DFT results

[DD-PBE0 on HSE06 geometries] beta-trisilicon tetranitride, complex formed by a Ge dopant on a Si site and a N vacancy, charge -2, spin 1/2, on the N site with 3 Si at a mean 1.74 Å, about Cs symmetry, nucleus: N with 3 Si at 1.73 to 1.74 Å, 3.52 Å from the atom with the most spin, mean of 2 alike: isotropic ¹⁴N hyperfine coupling a = 1.52 MHz, axial ¹⁴N hyperfine coupling b (A∥ = a + 2b) = 0.40 MHz, quadrupole coupling eQVzz/h of ¹⁴N = -2.28 MHz, net spin on the atom (in its Voronoi cell) = 0.011 electrons
[HSE] wurtzite gallium(III) nitride, complex formed by a Ga vacancy and H in an interstitial position, charge +1, spin 3/2, about Cs symmetry, nucleus: N with 4 Ga at 1.94 to 1.96 Å, 2.99 Å from the atom with the most spin, mean of 4 alike (remark: a state with opposed spins is lower; the ground state is unsure): isotropic ¹⁴N hyperfine coupling a = 1.47 MHz, axial ¹⁴N hyperfine coupling b (A∥ = a + 2b) = 0.83 MHz, quadrupole coupling eQVzz/h of ¹⁴N = 0.20 MHz, field-gradient asymmetry η = 0.42, net spin on the atom (in its Voronoi cell) = 0.043 electrons, net s spin on the atom (in its PAW sphere) = 0.002 electrons